Computed values

| Compound | Symmetry | System | Functional | Result |
|---|---|---|---|---|
| SnPt₂S₂Te₃Se | - | sheet | r2SCAN meta-GGA | energy of mixing from SnPt2S2Se4 and SnPt2S2Te4 as such sheets 3.862 meV/atom |
| TaWMoN₃ | P3m1, trigonal | vanadium at the tungsten position, 1 out of 4 | DFT (PBEsol) | substitution energy -2.41 eV |
| auricupride (AuCu₃) | - | - | DFT (PBE) | density of states within about 0.2 eV of the Fermi level 0.279 states/eV per atom |
| Cr₂Br₃Cl₃ | - | sheet | DFT (PBEsol) | net magnetic moment 0.75 μB per atom |